{"formula": "FeO4Ru", "sg": "P2_1/c", "xc": "r²SCAN", "formation energy [eV per atom]": -1.33}